Calculated properties

1. amorphous Ga2O3, Ga atom (neighbours O at 1.83, 1.94, 2.03 and 2.06 Å; H at 1.62 Å; nearest metal Ga at 3.06 Å; 1.62 Å from the defect) at an O vacancy holding two H (charge 0; as two H on metals; the missing O was bonded to 3 Ga; nearest metals Ga at 1.6 Å, Ga at 2.0 Å, Ga at 2.1 Å, Ga at 3.0 Å and Ga at 3.6 Å): LAK on r2SCAN geometries (remark: such values missed their lab check; a learned potential made the glass) quadrupole interaction constant C_Q of the ⁷¹Ga nucleus -35.2 MHz, η_Q 0.31
2. Ru(tmm)(CO)₂ + PH₃ → RuH(PH₂)(tmm)(CO)₂ (oxidative addition, gas phase), tmm: trimethylenemethane: r2SCAN-D4 on a saddle from the learned potential OrbMol-v2 (remark: not checked against measurements; DFT didn't confirm this saddle) E(TS) − E(separated reactants), triplet path 77.7 kJ mol⁻¹
3. O-vacancy defect near the interface of an amorphous La₂O₃ film on amorphous HfO₂, 0.5 Å into the amorphous La2O3 from interface 1, total charge +2, reaction: among the atoms of H in the O vacancy + H on a nearby anion, a step that breaks La-O, La-O, La-O, La-O, La-H, Hf-O, Hf-H and O-H and forms La-H, La-O, La-O, La-O, La-H, La-H, O-H, Hf-O and Hf-H: HSE06 + transition-state theory with a kT/h prefactor (remark: one path at one site in one model; a more direct path may be much lower; may include a change elsewhere in the stack; the reactants have a lower arrangement; not checked against measurements) log10 k_f (k_f in s⁻¹, ZPE-corrected) at 125 °C 1.4, log10 k_f (k_f in s⁻¹, ZPE-corrected) at 400 °C 6.3
4. Si₀.₅Ge₀.₅(100) with each dimer bearing OH at its Si end and H at its Ge end, on alternating sides from dimer to dimer along the row, band of the Si-O stretch of OH bonded to Si (mixed with the bend of OH bonded to Si; motion of the slab's own bonds; one mode per cell) at the reacting site after the step O-H* + Hf(NMe2)4 → O-Hf(NMe2)3* + HNMe2, 1.2 nm² per periodic cell: rev-vdW-DF2 (remark: one random arrangement of the alloy; the product may have lower forms) average length of the stretching bonds 1.680 angstrom
5. thermal ALD of Ir on Ir(211) from Ir(MeCp)(chd), then O2, doses: 10 Pa for 2 s then 100 Pa for 10 s, with 5 s purges, chd: 1,3-cyclohexadiene: a mean-field microkinetic model on rev-vdW-DF2 (worse than guessing on published processes) (remark: this model missed its lab check; every site acts as a step edge in the model; the precursor already loosens a ligand as it lands; the model has no sink for the precursor's carbon, so any that stays limits growth; crowding rests on a rough rule; no growth of Ir, with solid C favoured; that may be false, as this functional puts deposition too far uphill; not yet steady; a gap in growth may be false, as a full layer can jam in the model) net per-cycle Ir growth at 100 °C 0.00 atoms/nm²
6. bare w-ZnO(10-10), ordered monolayer of the amine C4H11N (R-NH2 → RNH2*, R = butyl), coverage 2.98 molecules nm⁻², 1 per surface cell: BEEF-vdW on rev-vdW-DF2 geometries (remark: this kind of calculation missed its lab check; such changes were mostly too negative) change in work function after coating, taken as the vacuum-level step with band bending neglected -2.03 eV
7. F-covered Ag(100) at a coverage of 3.0 F atoms/nm², starting from the clean surface, 1.33 nm² slab cell: r2SCAN+rVV10 (remark: this method missed its lab check on level shifts) E_vac − E_F 5.01 eV, work function shift with respect to the unmodified surface 0.73 eV
8. O interstitial near the SiO₂/4H-SiC(11-20) interface, a-SiO₂, 1.7 Å from interface 1, bonding 1 O + 1 Si (charge 0) / 2 Si (charge -2): TASK (remark: one site in one model; its rebonding leaves an atom further out short of a bond; its depth differs with its charge; the same calculation in HSE06 missed its lab check) effective correlation energy U for defect charge q = -1 1.81 eV
9. gas-phase protolysis WH2Cp2 + CH3SH → WH(CH3S)Cp2 + H2: ωB97M-V//ωB97X-D3(BJ) Eckart tunneling coefficient of the highest-lying transition state at 100 °C 1.5, Eckart tunneling coefficient of the highest-lying transition state at 200 °C 1.3, Eckart tunneling coefficient of the highest-lying transition state at 300 °C 1.2, Eckart tunneling coefficient of the highest-lying transition state at 400 °C 1.1
10. α-Al2O3 [R-3c], V on Al's site, charge +2, no free-carrier scattering, 1e20 defects/cm³, averaged over directions: PBEsol (partly with r2SCAN force constants) + T-matrix and Boltzmann transport (remark: the same calculation in r2SCAN missed its lab check on dopants that give free carriers; the defect's scattering is probably a little low) k_L (T = 200 K) 51.3 W/(m·K), k_L (T = 400 K) 21.8 W/(m·K), k_L (T = 600 K) 14.5 W/(m·K)
11. diamond cubic Si [Fd-3m], Pt on Si's site next to interstitial Li, charge -1, spin 1, about Cs symmetry, nucleus: Si with 4 Si at 2.35 to 2.37 Å, 3.72 Å from the atom with the most spin, mean of 2 alike: DD-PBE0 on HSE06 geometries (remark: the ground state is unsure; sensitive to the k-mesh) Voronoi atomic spin population ρ 0.041 electrons
12. an O vacancy near the interface of amorphous SiO2 on β-Ga2O3(-201), 4.2 Å into the amorphous SiO2 from interface 2, at a site bonded to 2 Si: TASK (remark: one site in one model; the same calculation in HSE06 missed its lab check) effective correlation energy U for defect charge q = +1 0.32 eV
13. O vacancy with added NH near the interface of SiO2 on Si(001) (model 2), at a depth of 0.2 Å in amorphous SiO₂ from interface 1: HSE06 (remark: one site in one model) net spin moment, q = 0 0.00 Bohr magnetons
14. the reaction Hf(cyclo[C(CH2)CHCHCHCH])* → Hf* + cyclo[C(CH2)CHCHCHCH]* on Hf/N-terminated HfN(100): r2SCAN+rVV10//rev-vdW-DF2 (remark: the same calculation in rev-vdW-DF2 missed its lab check; DFT didn't follow the whole path) activation energy from the adsorbed reactant 1.62 eV
15. bare m-HfO₂(-111) surface, Cl atom (bonded to Cl, and to Hf of the surface) of intact adsorbed Cl2, at a coverage of 0.76/nm²: r2SCAN ΔSCF on r2SCAN+rVV10 geometries (remark: not checked against measurements; at best metastable, as a reacted form is lower; less sure, as electrons probably drifted into a level that the hole pulls down) Cl 2p3/2 core-level shift with respect to Cl bound to another Cl in gaseous Cl₂ -1.60 eV, final-state part of ΔBE(Cl 2p3/2) vs. Cl bonded to Cl in Cl₂(g) -2.64 eV
16. gas-phase formation of W(CH₃)₃(NH₂)₃ and CH₄ from W(CH₃)₄(NH₂)₂ and NH₃ by protonolysis: ωB97X-D3(BJ) new W–N bond length in the first product 2.00 angstrom, first-product Mayer bond order for the newly created W–N bond 1.22, first product's Hirshfeld charge on tungsten 0.65 e, new H–C bond length in the second product 1.10 angstrom, BO_Mayer(H–C) of the new bond in product 2 1.00
17. NiSi [Pnma], free-standing 1.28 nm thick (100) film, conduction along [001] at 300 K, slab of 20 atomic layers cleaved to leave Si 0.87 Å above the underlying Ni plane on each face, ordered array of 5.4 N adatoms per nm² on the upper face: r2SCAN (remark: not checked against measurements; partly reconstructed from the ideal cut; magnetic here, unlike the bulk, perhaps spuriously; functionals differ widely on its moments) ballistic Landauer conductance per unit width at μ − E_F = -0.2 eV 3.81 G₀/nm, ballistic Landauer conductance per unit width at μ − E_F = -0.1 eV 4.80 G₀/nm, ballistic Landauer conductance per unit width at μ − E_F = +0.1 eV 5.64 G₀/nm, ballistic Landauer conductance per unit width at μ − E_F = +0.2 eV 5.29 G₀/nm
18. cubic InP [F-43m], (Hᵢ + Hᵢ) complex, charge 0, D2d symmetry, local vibrational mode: the 2nd highest of 3, mainly a rattling of the whole H2 molecule, 2-fold degenerate: r2SCAN harmonic vibrational wavenumber 694 cm^-1, ω_harm (64-site cell, 1 k-point) 699 cm^-1, harmonic vibrational frequency of the doubly deuterated defect (both H → D) 495 cm^-1
19. w-AlN, Si_N center, defect conc. 1E20/cm3, q = +1, 2 unpaired e⁻, excl. free-carrier scattering: r2SCAN + T-matrix and Boltzmann transport (remark: this method missed its lab check on dopants that give free carriers; the defect's scattering is probably a little low; leaves out scattering by the defect's spin or reorientation) average inverse relaxation time for phonon-defect scattering at 2 THz (force-constant change ΔK only) 8.0 ns⁻¹, average inverse relaxation time for phonon-defect scattering at 3 THz (force-constant change ΔK only) 84 ns⁻¹, average inverse relaxation time for phonon-defect scattering at 4 THz (force-constant change ΔK only) 320 ns⁻¹, average inverse relaxation time for phonon-defect scattering at 6 THz (force-constant change ΔK only) 220 ns⁻¹, average inverse relaxation time for phonon-defect scattering at 8 THz (force-constant change ΔK only) 180 ns⁻¹, average inverse relaxation time for phonon-defect scattering at 12 THz (force-constant change ΔK only) 180 ns⁻¹
20. the reaction MoOCl4* → MoOCl3* + Cl* on Si-terminated Mo3Si(110) precovered with 7.4 Cl per nm², 1.35 nm² cell: r2SCAN+rVV10//rev-vdW-DF2 (remark: the same calculation in rev-vdW-DF2 missed its lab check on clean surfaces' barriers; the layer rearranges into a higher form than its reference, and a lower one may exist; any barrier to entering the layer is left out; only an estimate, as no saddle converged) E_a,app (from the gas-phase reactant) -0.02 eV
21. TS(RhCl₃ + SiHCl₃ → Rh(SiCl₃)Cl₂ + HCl, gas-phase silylation), on the S = 0 spin surface: ωB97X-D3(BJ) r(Rh–Cl) for the bond being broken 2.25 angstrom, Mayer bond order for the Rh-Cl bond being cleaved 0.87, r(H–Si) for the bond being broken 2.12 angstrom, Mayer bond order for the H-Si bond being cleaved 0.16, r_Rh–Si (forming bond) 2.23 angstrom, Mayer bond order of the forming Rh-Si bond 0.98
22. amorphous In-Ga-Zn oxide (In:Ga:Zn = 4:1:1), O atom (neighbours In at 2.19 Å (which has 6 O), In at 2.21 Å (4 O), In at 2.23 Å (6 O), In at 2.23 Å (6 O); 2.85 Å from the defect) at interstitial H (charge -1; as H on metal; nearest metals In at 1.8 Å, In at 3.1 Å, In at 3.4 Å, In at 3.5 Å and In at 3.5 Å): HSE06 ΔSCF on r2SCAN geometries (remark: not checked against measurements; a learned potential made the glass; usually not the lowest form at this charge; without the cell's charged background, about 0.2 eV higher per unit of positive charge) XPS chemical shift ΔE_b of the O 1s level relative to its mean in the defect-free film -0.46 eV
23. single V atom on suspended h-BN monolayer containing one Stone-Wales (5-7-7-5) defect, relaxed adsorption geometry, approach from above, periodic sheet of 72 atoms: r2SCAN+rVV10 (remark: the atom heals the defect) E_HOMO vs. vacuum level on the side with the atom -4.38 eV, energy of the lowest unoccupied state referenced to the atom-side vacuum level -3.05 eV
24. Ru(0001) (clean), band of the up-and-down vibration of H bonded to three Ru (2 modes per cell) at the reacting site after the step SiH2Cl* → SiH2* + Cl* (earlier: SiH2Cl2 dissociates at its bond to Cl), 1.0 nm² per periodic cell: rev-vdW-DF2 (remark: not checked against measurements; two H had left the Si atom beforehand, which the equation doesn't show; the product may have lower forms) per-cell infrared absorption intensity for light polarized normal to the surface 0.3 km/mol